Computed values

triclinic NH₄ZnBP₂O₈ (P-1) by DFT (r2SCAN) => mean Bader basin volume (N) 16.7 Å³, mean Bader basin volume (H) 2.7 Å³, mean Bader basin volume (Zn) 10.7 Å³, mean Bader basin volume (B) 1.1 Å³, mean Bader basin volume (P) 2.7 Å³, mean Bader basin volume (O) 16.0 Å³
orthorhombic Rh₅Eu₂B₄ (Fmmm) by DFT (r2SCAN) => colour CIELAB (L*) 77, colour CIELAB (a*) 0.00, colour CIELAB (b*) 8, colour CIELAB (C*) 8
tetragonal Sn₃AlAu₄Ba₂ (P-4m2) by DFT (r2SCAN) => reflectance (450 nm) 49 %, reflectance (550 nm) 56 %, reflectance (633 nm) 54 %, reflectance (650 nm) 54 %
orthorhombic In₃Mg₃Ba (Pmmn) by DFT (r2SCAN) => interband ε2 (0.5 eV) 47, interband ε2 (0.75 eV) 25, interband ε2 (1 eV) 22, interband ε2 (1.25 eV) 30, interband ε2 (1.5 eV) 39, interband ε2 (2 eV) 33